According to r2SCAN+rVV10, TaCl5 adsorbed on a full inhibitor layer of (dimethylamino)trimethylsilane (bound by SiMe3(NMe2) → SiC5H14N* + ½ H2; 2.0 per nm²), less one molecule per cell, on bare W(110) surface (1.48 nm² cell) has a d(Cl_ads–W_surf), shortest of 2.48 Å, a d(Ta_ads–W_surf), shortest of 2.69 Å, a Ta height of the precursor above the pristine layer's top heavy atom of -2.6 Å and a net Bader charge of the adsorbed molecule of -1.55 e.